DFT results

Calculations on TiCu2Ga in P4/mmm with r2SCAN+rVV10 yield a D(E) averaged from about 0.2 eV below to about 0.2 eV above E_F of 0.902 states/eV per atom and an average Fermi velocity of 3.400 10⁵ m/s.
Calculations on Mg2CdZn2S5 in R3m with PET-OMat-S (machine-learned potential) yield a single-crystal elastic constant C44 of 18.22 GPa, a ν_H of 0.333, a v_L (polycrystal) of 5.134 km/s, a polycrystalline transverse sound velocity of 2.571 km/s and a Debye temperature from elastic wave velocities of 304.1 K.
With PBEsol, we obtain for Y3HfN4 in #65 a lowest zone-center optical phonon frequency (negative if imaginary) of 113.6 cm^-1, an electron-phonon mass enhancement parameter λ of 0.313 and an average distance an electron travels between collisions at room temperature of 13.48 nm.
Calculations on Y2SeOF2 in #99 with PBEsol (remark: doubtful: the cell and its end members may not have kept one structure) yield a mixing energy relative to YOF and YSeF in the P4/nmm structure of 280.2 meV/atom.